DFT results

When wurtzite Al<sub>0.67</sub>Sc<sub>0.33</sub>N with Mg on 8.33% of the cation sites and O on 8.33% of the anion sites (zero external stress, single Al<sub>28</sub>Sc<sub>16</sub>Mg<sub>4</sub>N<sub>44</sub>O<sub>4</sub> SQS cell, lowest-lying free (unconstrained) switching path found, 48-f.u. cell) is calculated with r2SCAN+rVV10 (remark: not checked against measurements), the transition-state energy for polarization switching, relative to the initial polar state is 56.4 meV per formula unit.
When Mg/Si co-substituted wurtzite AlN with cation-site fractions of 25% Mg and 25% Si (zero external stress, single Al<sub>24</sub>Mg<sub>12</sub>Si<sub>12</sub>N<sub>48</sub> SQS cell, lowest-lying free (unconstrained) switching path found, 48-f.u. cell) is calculated with LDA (remark: not checked against measurements), the transition-state energy for polarization switching, relative to the initial polar state is 94.8 meV per formula unit.
When the polar Pca2₁ phase of Hf<sub>0.5</sub>Zr<sub>0.5</sub>O<sub>2</sub> with 6.25 cat.% Ge ((001) layer under equibiaxial strain of 0%, one Hf<sub>15</sub>Zr<sub>15</sub>Ge<sub>2</sub>O<sub>64</sub> special quasi-random cell, domain-wall-free polarization reversal through the tetragonal phase) is calculated with LDA (remark: not checked against measurements; the tetragonal structure is distorted), the transition-state energy for polarization switching, relative to the initial polar state is 36.6 meV per formula unit, the energy of the switched state relative to the initial state, with the dopant sites unchanged is 9.3 meV per formula unit and the half of the polarisation reversal 2P_s along the c-axis is 49.1 μC/cm2.
When wurtzite GaN with In on 33.3% of the cation sites ((0001) film at +2% biaxial strain, one quasi-random Ga32In16N48 cell, lowest unconstrained path found for polarization reversal in 48 formula units) is calculated with HSE06 on r2SCAN+rVV10 geometries (remark: not checked against measurements), the transition-state energy for polarization switching, relative to the initial polar state is 92.0 meV per formula unit.
When the polar Pca2₁ phase of HfO<sub>2</sub> with 6.25 cat.% Ti (film orientation (111), biaxial strain -1%, one Hf<sub>30</sub>Ti<sub>2</sub>O<sub>64</sub> SQS, switching path: uniform, polar ↔ spacer layer swap) is calculated with LDA (remark: not checked against measurements), the transition-state energy for polarization switching, relative to the initial polar state is 96.4 meV per formula unit, the energy of the switched state relative to the initial state, with the dopant sites unchanged is 0.0 meV per formula unit and the half of the polarisation reversal 2P_s along the c-axis is 59.9 μC/cm2.
When wurtzite GaN with La on 8.33% of the cation sites ((0001) film at +3% biaxial strain, one quasi-random Ga44La4N48 cell, lowest unconstrained path found for polarization reversal in 48 formula units) is calculated with LDA (remark: not checked against measurements), the transition-state energy for polarization switching, relative to the initial polar state is 76.8 meV per formula unit.
We ran PBEsol on wurtzite-type AlN with indium substituted on 16.7% of the cation sites (ε = +1% (biaxial), (0001) film, Al<sub>40</sub>In<sub>8</sub>N<sub>48</sub> SQS supercell, collective wurtzite-to-wurtzite inversion via the layered-hexagonal geometry) (remark: not checked against measurements) and found that its transition-state energy for polarization switching, relative to the initial polar state is 402.7 meV per formula unit, its energy of the switched state relative to the initial state, with the dopant sites unchanged is 0.2 meV per formula unit and its half of the polarisation reversal 2P_s along the c-axis is 125.2 μC/cm2.
We ran PBEsol on wurtzite-structure ZnO with an overall cation-site Mg fraction of 50% and the dopants filling adjacent cation layers along c in turn (Zn<sub>24</sub>Mg<sub>24</sub>O<sub>48</sub> cell at zero stress, uniform ferroelectric switching through the h-BN-like structure) (remark: not checked against measurements) and found that its transition-state energy for polarization switching, relative to the initial polar state is 37.4 meV per formula unit and its energy of the switched state relative to the initial state, with the dopant sites unchanged is 0.0 meV per formula unit.
We ran r2SCAN on the polar Pca2₁ phase of HfO<sub>2</sub> with 3.12 cat.% Ba and compensating vacancies on 1.56% of O sites ((111) film biaxially strained by +2%, one Hf<sub>31</sub>BaO<sub>63</sub> SQS, P reversal in 32 f.u., lowest path found, path unconstrained) (remark: not checked against measurements) and found that its transition-state energy for polarization switching, relative to the initial polar state is 32.5 meV per formula unit.
We ran HSE06 on r2SCAN+rVV10 geometries on polar orthorhombic (Pca21) Hf0.5Zr0.5O2 with Ca on 3.12% of the cation sites and compensating vacancies on 1.56% of the O sites ((111) film at -2% biaxial strain, one quasi-random Zr16Hf15CaO63 cell, uniform polarization reversal with oxygen crossing the cation planes, through Pbcm) (remark: not checked against measurements) and found that its transition-state energy for polarization switching, relative to the initial polar state is 164.0 meV per formula unit.
When polar orthorhombic (Pca21) HfO2 with La on 12.5% of the cation sites and compensating vacancies on 3.12% of the O sites (stress-free, one quasi-random Hf28La4O62 cell, lowest unconstrained path found for polarization reversal in 32 formula units) is calculated with r2SCAN (remark: not checked against measurements), the transition-state energy for polarization switching, relative to the initial polar state is 86.8 meV per formula unit.
We ran LDA on the polar Pca2₁ phase of ZrO<sub>2</sub> with 6.25 cat.% Sr and compensating vacancies on 3.12% of O sites, the Sr filling adjacent cation planes perpendicular to b in turn (mechanically free Zr<sub>30</sub>Sr<sub>2</sub>O<sub>62</sub> cell, single-domain switching by way of Pbcm, oxygen traversing the cation layers) (remark: not checked against measurements) and found that its transition-state energy for polarization switching, relative to the initial polar state is 156.9 meV per formula unit, its energy of the switched state relative to the initial state, with the dopant sites unchanged is -0.1 meV per formula unit and its half of the polarisation reversal 2P_s along the c-axis is 63.6 μC/cm2.
We ran LDA on wurtzite-structure AlN with an overall cation-site Sc fraction of 33.3% and the dopants filling adjacent cation layers along c in turn (Al<sub>32</sub>Sc<sub>16</sub>N<sub>48</sub> cell at zero stress, uniform ferroelectric switching through the h-BN-like structure) (remark: not checked against measurements) and found that its transition-state energy for polarization switching, relative to the initial polar state is 64.5 meV per formula unit and its energy of the switched state relative to the initial state, with the dopant sites unchanged is -6.0 meV per formula unit.
When the polar Pca2₁ phase of Hf<sub>0.5</sub>Zr<sub>0.5</sub>O<sub>2</sub> with 6.25 cat.% Gd and compensating vacancies on 1.56% of O sites (film orientation (001), biaxial strain -2%, one Hf<sub>15</sub>Zr<sub>15</sub>Gd<sub>2</sub>O<sub>63</sub> SQS, switching path: uniform, via Pbcm, oxygen through the cation planes) is calculated with r2SCAN (remark: not checked against measurements), the transition-state energy for polarization switching, relative to the initial polar state is 141.6 meV per formula unit, the energy of the switched state relative to the initial state, with the dopant sites unchanged is 3.1 meV per formula unit and the half of the polarisation reversal 2P_s along the c-axis is 66.1 μC/cm2.
When wurtzite-type Al<sub>0.75</sub>Sc<sub>0.25</sub>N with lanthanum substituted on 16.7% of the cation sites (ε = -1% (biaxial), (0001) film, Al<sub>28</sub>Sc<sub>12</sub>La<sub>8</sub>N<sub>48</sub> SQS supercell, collective wurtzite-to-wurtzite inversion via the layered-hexagonal geometry) is calculated with r2SCAN (remark: not checked against measurements), the transition-state energy for polarization switching, relative to the initial polar state is 345.4 meV per formula unit, the energy of the switched state relative to the initial state, with the dopant sites unchanged is -8.2 meV per formula unit and the half of the polarisation reversal 2P_s along the c-axis is 109.2 μC/cm2.
When Zn/Hf co-substituted wurtzite GaN with cation-site fractions of 12.5% Zn and 12.5% Hf (σ = 0, Ga<sub>36</sub>Zn<sub>6</sub>Hf<sub>6</sub>N<sub>48</sub> SQS (one configuration), homogeneous P reversal, wurtzite → h-BN-like → inverted wurtzite) is calculated with PBEsol (remark: not checked against measurements), the transition-state energy for polarization switching, relative to the initial polar state is 295.9 meV per formula unit, the energy of the switched state relative to the initial state, with the dopant sites unchanged is -3.4 meV per formula unit and the half of the polarisation reversal 2P_s along the c-axis is 124.8 μC/cm2.
We ran HSE06 on r2SCAN+rVV10 geometries on polar orthorhombic HfO<sub>2</sub> (space group Pca2_1) with 3.12% of the cations replaced by Lu and 3.12% by Nb (zero external stress, single Hf<sub>30</sub>LuNbO<sub>64</sub> SQS cell, lowest-lying free (unconstrained) switching path found, 32-f.u. cell) (remark: not checked against measurements) and found that its transition-state energy for polarization switching, relative to the initial polar state is 68.7 meV per formula unit.
When Pca2_1 HfO<sub>2</sub>:Sn with 3.12% Sn on the cation sublattice and 1.56% uncompensated O vacancies on the O sublattice (zero external stress, single Hf<sub>31</sub>SnO<sub>63</sub> SQS cell, lowest-lying free (unconstrained) switching path found, 32-f.u. cell) is calculated with r2SCAN (remark: not checked against measurements; the path passes a structure below both polar states; the saddle is unconfirmed; a path that begins at a vacancy wasn't tried), the transition-state energy for polarization switching, relative to the initial polar state is 63.8 meV per formula unit.
We ran r2SCAN on wurtzite-type GaN containing Si at 6.25% of cation sites and charge-balancing cation vacancies at 2.08% of cation sites (σ = 0, Ga<sub>44</sub>Si<sub>3</sub>N<sub>48</sub> SQS (one configuration), homogeneous P reversal, wurtzite → h-BN-like → inverted wurtzite) (remark: not checked against measurements) and found that its transition-state energy for polarization switching, relative to the initial polar state is 464.9 meV per formula unit, its energy of the switched state relative to the initial state, with the dopant sites unchanged is -0.1 meV per formula unit and its half of the polarisation reversal 2P_s along the c-axis is 135.4 μC/cm2.
When polar orthorhombic Hf<sub>0.5</sub>Zr<sub>0.5</sub>O<sub>2</sub> (space group Pca2_1) with 6.25% of the cations replaced by Sc and 6.25% by Ta (zero external stress, single Hf<sub>14</sub>Zr<sub>14</sub>Sc<sub>2</sub>Ta<sub>2</sub>O<sub>64</sub> SQS cell, lowest-lying free (unconstrained) switching path found, 32-f.u. cell) is calculated with PBEsol (remark: not checked against measurements), the transition-state energy for polarization switching, relative to the initial polar state is 54.0 meV per formula unit.
When polar o-phase HfO<sub>2</sub> with Ce replacing 12.5% of the cations plane by plane, in adjacent cation planes normal to its b axis (stress-free Hf<sub>28</sub>Ce<sub>4</sub>O<sub>64</sub> supercell, uniform polarization switching with interchange of the polar and nonpolar layers) is calculated with r2SCAN+rVV10 (remark: not checked against measurements; another path to the same state is lower), the transition-state energy for polarization switching, relative to the initial polar state is 72.0 meV per formula unit.
When HfO<sub>2</sub> in space group Pca2₁ (No. 29) ((111) film at 0% in-plane biaxial strain, single-domain switching via the tetragonal structure) is calculated with HSE06 on r2SCAN+rVV10 geometries (remark: not checked against measurements), the transition-state energy for polarization switching, relative to the initial polar state is 81.0 meV per formula unit.
When Pca21-phase ZrO<sub>2</sub> doped with 6.25% Y and 3.12% Ge (cation-site basis) and containing 1.56% compensating O vacancies (O-site basis) (zero stress, one Zr<sub>29</sub>Y<sub>2</sub>GeO<sub>63</sub> SQS supercell, coherent switching path through the t-phase) is calculated with PBEsol (remark: not checked against measurements), the transition-state energy for polarization switching, relative to the initial polar state is 31.1 meV per formula unit, the energy of the switched state relative to the initial state, with the dopant sites unchanged is 23.8 meV per formula unit and the half of the polarisation reversal 2P_s along the c-axis is 45.4 μC/cm2.
We ran PBEsol on polar orthorhombic HfO<sub>2</sub> (space group Pca2_1) with 6.25% of the cations replaced by Gd and 6.25% by Nb (zero stress, one Hf<sub>28</sub>Gd<sub>2</sub>Nb<sub>2</sub>O<sub>64</sub> SQS supercell, coherent switching path through the t-phase) (remark: not checked against measurements; probably an upper bound) and found that its transition-state energy for polarization switching, relative to the initial polar state is 58.8 meV per formula unit.
When the polar Pca2₁ phase of Hf<sub>0.5</sub>Zr<sub>0.5</sub>O<sub>2</sub> with 6.25 cat.% Y and compensating vacancies on 1.56% of O sites ((001) film biaxially strained by 0%, one Hf<sub>15</sub>Zr<sub>15</sub>Y<sub>2</sub>O<sub>63</sub> SQS, P reversal in 32 f.u., lowest path found, path unconstrained) is calculated with r2SCAN+rVV10 (remark: not checked against measurements; the path passes a structure below both polar states), the transition-state energy for polarization switching, relative to the initial polar state is 34.1 meV per formula unit.
When HfO<sub>2</sub>:(Nb,N) in the polar Pca2₁ phase, 3.12% cation-site Nb and 1.56% anion-site N (zero stress, one Hf<sub>31</sub>NbO<sub>63</sub>N SQS supercell, coherent switching path through the t-phase) is calculated with r2SCAN (remark: not checked against measurements), the transition-state energy for polarization switching, relative to the initial polar state is 83.2 meV per formula unit, the energy of the switched state relative to the initial state, with the dopant sites unchanged is -0.9 meV per formula unit and the half of the polarisation reversal 2P_s along the c-axis is 51.9 μC/cm2.
When the polar Pca2₁ phase of ZrO<sub>2</sub> with 6.25 cat.% Co and compensating vacancies on 3.12% of O sites (zero stress, one Zr<sub>30</sub>Co<sub>2</sub>O<sub>62</sub> SQS supercell, coherent switching path through the t-phase) is calculated with r2SCAN+rVV10 (remark: not checked against measurements; probably an upper bound), the transition-state energy for polarization switching, relative to the initial polar state is 23.5 meV per formula unit.
When the polar Pca2₁ phase of ZrO<sub>2</sub> with 12.5 cat.% La and compensating vacancies on 3.12% of O sites, the La filling adjacent cation planes perpendicular to b in turn (σ = 0, Zr<sub>28</sub>La<sub>4</sub>O<sub>62</sub> cell, lowest unconstrained +P → −P path found for 32 f.u.) is calculated with r2SCAN+rVV10 (remark: not checked against measurements), the transition-state energy for polarization switching, relative to the initial polar state is 34.3 meV per formula unit.
When the polar Pca2₁ phase of Hf<sub>0.25</sub>Zr<sub>0.75</sub>O<sub>2</sub> with 3.12 cat.% Ce (zero stress, one Zr<sub>24</sub>Hf<sub>7</sub>CeO<sub>64</sub> SQS supercell, coherent switching path through the t-phase) is calculated with HSE06 on r2SCAN+rVV10 geometries (remark: not checked against measurements), the transition-state energy for polarization switching, relative to the initial polar state is 43.4 meV per formula unit.
We ran LDA on Pca21-phase ZrO<sub>2</sub> doped with 3.12% Ga and 3.12% Sc (cation-site basis) and containing 1.56% compensating O vacancies (O-site basis) (fully relaxed, one Zr<sub>30</sub>GaScO<sub>63</sub> SQS, uniform shift-across (SA) switching path through Pbcm, O passing through the cation planes) (remark: not checked against measurements) and found that its transition-state energy for polarization switching, relative to the initial polar state is 119.4 meV per formula unit, its energy of the switched state relative to the initial state, with the dopant sites unchanged is 2.3 meV per formula unit and its half of the polarisation reversal 2P_s along the c-axis is 67.9 μC/cm2.
When wurtzite GaN with Zn on 4.17% of the cation sites and Si on 4.17% of the cation sites (stress-free, one quasi-random Ga44Zn2Si2N48 cell, uniform polarization reversal through the layered hexagonal structure) is calculated with r2SCAN (remark: not checked against measurements), the transition-state energy for polarization switching, relative to the initial polar state is 492.1 meV per formula unit, the energy of the switched state relative to the initial state, with the dopant sites unchanged is 0.2 meV per formula unit and the half of the polarisation reversal 2P_s along the c-axis is 134.3 μC/cm2.
We ran HSE06 on r2SCAN+rVV10 geometries on Pca21-phase HfO<sub>2</sub> doped with 6.25% Al and 3.12% Si (cation-site basis) and containing 1.56% compensating O vacancies (O-site basis) (fully relaxed, one Hf<sub>29</sub>Al<sub>2</sub>SiO<sub>63</sub> SQS, uniform shift-across (SA) switching path through Pbcm, O passing through the cation planes) (remark: not checked against measurements) and found that its transition-state energy for polarization switching, relative to the initial polar state is 216.9 meV per formula unit.